r2SCAN+rVV10 with independent particles and r2SCAN+rVV10's gap run on rhombohedral BiBa₂Cl in R3̄m, gap: own, wavelength: 2000, thickness: 500 finished: high-frequency dielectric constant ε_∞ in the independent-particle approximation = 7.74
r2SCAN with independent particles and HSE06's gap run on trigonal CdAgYP₂ in P3m1, gap: HSE06, wavelength: 589, thickness: 500 finished: high-frequency dielectric constant ε_∞ in the independent-particle approximation = 12.75